| formula | symmetry | case | theory | remark | ΔEf [eV] |
|---|---|---|---|---|---|
| RbLaMo2O8 | P4/nnc | neutral V_O, relative to the pure elements, supercell of 24 atoms | AM05 | doubtful: it includes the strain energy of another functional's geometry | 5.07 |
| NiTeS2 | R-3m | neutral V_S, relative to the pure elements, supercell of 28 atoms | r²SCAN+SOC | doubtful: a reported test of magnetic order or of stability may not show what is said of it | 0.33 |